r2SCAN gives an O atom (bonded to 2 Ga and 1 Zn; 3.35 Å from the defect) at interstitial H (charge +1; as a hydroxyl; nearest metals Zn at 2.4 Å, Ga at 2.4 Å, Ga at 2.6 Å, Zn at 2.6 Å and Ga at 2.8 Å) in a-GaZnO (Ga:Zn = 2:1) (remark: such values missed their lab check; a learned potential made the glass; includes a lasting rearrangement of the glass) a quadrupole coupling C_Q of ¹⁷O of 5.40 MHz and a field-gradient asymmetry η of 0.21.
r2SCAN+rVV10 predicts that wurtzite AlN:Hf with 6.25% cation-site substitution and 2.08% of cation sites vacant for charge compensation (biaxially strained (-2%) (0001) film, single Al44Hf3N48 SQS, coherent polarization reversal through the layered hexagonal phase) has a volume per cation site (at the transition state) of 18.92 Å³, a c/a ratio (at the transition state) of 1.502 and a theoretical band gap (at the transition state) of 3.22 eV.
RPBE ΔSCF on r2SCAN+rVV10 geometries gives a surface Ta atom (bonded to 10 Ta, and to Mo and 2 Cl of the adsorbate; level with the adsorbate-free surface's top heavy atom; one of 2 alike) beside intact adsorbed MoCl5 on bare Ta(110) surface (surface concentration Γ = 0.81 nm⁻²) (remark: its lab check passed, but had no case like this; at best metastable, as a reacted form is lower) a core-level Ta 4f7/2 binding energy (from the Fermi level, calibrated to one measured line) of 22.05 eV and a core-level Ta 4f7/2 binding-energy shift (relative to the substrate's own line) of 0.48 eV.
RPBE//r2SCAN+rVV10 predicts that the reaction HBr(g) → Br(surface) + 1/2 H2(g) on Mo(211) slab, initially bare, with Br surface coverage of 4.1 atoms per square nanometre (simulation cell with a 0.97 nm² cross-section parallel to the surface) (remark: r2SCAN+rVV10 missed its lab check; r2SCAN+rVV10's magnetism here may be an artefact) has a mean reaction energy (from zero up to this coverage) of -2.22 eV.
r2SCAN ΔSCF on r2SCAN+rVV10 geometries gives a Si atom (in Cl3Si; bonded to 3 Cl, and to 2 O of the surface) of reacted SiCl4 (split into Cl3Si (on Hf and O) and Cl (with no bond to the surface)) on (-111)-oriented monoclinic HfO2 with a hydroxylated surface holding 2.3 terminal OH, 2.3 bridged OH and 2.3 H2O per square nanometre (surface concentration Γ = 0.76 nm⁻²) (remark: not checked against measurements; other products may be lower) a core-level Si 2p3/2 binding-energy shift (relative to Si bonded to 4 Cl in gaseous SiCl4) of -2.77 eV, an initial-state part of the Si 2p3/2 shift (relative to Si bonded to 4 Cl in gaseous SiCl4) of -1.49 eV and a final-state (screening) part of the Si 2p3/2 shift (relative to Si bonded to 4 Cl in gaseous SiCl4) of -1.28 eV.
r2SCAN gives an O atom (bonded to 4 In; 2.62 Å from the defect) at interstitial H (charge -1; as H on metal; nearest metals In at 1.9 Å, In at 2.0 Å, In at 2.8 Å, Zn at 3.0 Å and In at 3.2 Å) in a-InZnO (In:Zn = 5:1) (remark: not checked against measurements; a learned potential made the glass; usually not the lowest form at this charge; includes a lasting rearrangement of the glass; without the cell's charged background, about 0.2 eV higher per unit of positive charge; with the core hole its sign may differ) an initial-state O 1s binding-energy shift (relative to its element's mean in the defect-free film) of -0.02 eV and an initial-state O 1s binding-energy shift (relative to the same atom without the defect) of -0.15 eV.
TASK predicts that an O-vacancy defect close to the Al2O3 (amorphous)/ZnO(11-20) heterointerface (z = 0.8 Å into a-Al2O3 (z = 0 at interface 2), bonding neighbors: 2 Al, 1 Zn) (remark: one site in one model; a metastable level in HSE06; not converged with the cell's size; the same calculation in HSE06 missed its lab check) has a transition level above valence band of ZnO (+1/0) of 1.37 eV.
optB86b-vdW on r2SCAN geometries predicts that Sc migration by the vacancy mechanism in ZrSi2 in Cmcm (on Zr's site, paired with a vacancy of Zr, axes c < a < b) (remark: not checked against measurements) has a solute-vacancy binding energy (positive if they attract) of -0.07 eV.